Computed values

compound  symmetry  case  method  result
Sb2STe2  -  sheet, -2.4% biaxial strain in its plane  r²SCAN  average nearest-neighbor distance ⟨d_NN⟩ 2.682 angstrom; thickness between the outermost atoms 7.719 angstrom; minimum first-shell distance around S 2.449 angstrom; longest S bond length in the first coordination shell 2.449 angstrom
In2CO  P4/mmm  +2% biaxial strain in the (001) plane, other dimensions held  PBE  average nearest-neighbor distance ⟨d_NN⟩ 2.324 angstrom; minimum first-shell distance around C 2.324 angstrom; longest C bond length in the first coordination shell 2.480 angstrom